## GaF3(01-12) with a single GaF3 unit added, reaction Ga* + 3 F* + NH3(g) → GaF3(NH3)(g) at the added Ga atom (originally bonded to 6 F), periodic surface cell, 2.01 nm² in area
rev-vdW-DF2//r2SCAN+rVV10 results
remark: not checked against measurements
overall reaction energy per atom removed: 0.61 eV

## α-AlF3(01-12) with one added AlF3 unit, reaction Al* + 3 F* + 3 NH3(g) → Al(NH2)3(g) + 3 HF(g) at the added Al atom (originally bonded to 5 F), 1.92 nm² cell
r2SCAN+rVV10 results
remark: this method missed its lab check on which materials etch
overall reaction energy per atom removed: 6.57 eV

## amorphous ZrF4 model, reaction Zr* + 4 F* + 4 SiI4(g) → Zr vacancy + ZrI4(g) + 4 SiFI3(g) at a top Zr atom (originally bonded to 6 F), periodic surface cell, 1.39 nm² in area
ωB97M-V//r2SCAN+rVV10 results
remark: r2SCAN+rVV10 missed its lab check on which materials etch; one site of one small amorphous model
overall reaction energy per atom removed: 2.06 eV

## fluorinated monoclinic ZrO2(-111) surface at a F coverage of 18.0 nm⁻², reaction Zr* + 4 F* + 4 CF3COOH(g) → Zr vacancy + Zr(CF3COO)4(g) + 4 HF(g) at a top Zr atom (originally bonded to 6 F; already out on the surface, 6.4 Å from its lattice site), reconstructed surface, 1.33 nm² cell
ωB97M-V//r2SCAN+rVV10 results
remark: r2SCAN+rVV10 missed its lab check on which materials etch; the surface has many rebuilt forms, and lower ones may exist; the surface is metastable, as it has a lower form
overall reaction energy per atom removed: 3.25 eV